Computed values

| formula | case | method | remark | Bader atomic charge q(Zr) in the electronic ground state [e] | q_Bader(Zr) with the core hole (hole charge included) [e] |
|---|---|---|---|---|---|
| hydroxylated monoclinic ZrO2 (-111) facet with 4.5 μ-OH groups per nm² | surface Zr atom (bonded to 6 O, and to O of the adsorbate; 1.6 Å below the adsorbate-free surface's top heavy atom) beside intact adsorbed butanal, coverage 0.75 per nm² | r2SCAN on r2SCAN+rVV10 geometries | a bond of the surface opens | 2.66 | 2.70 |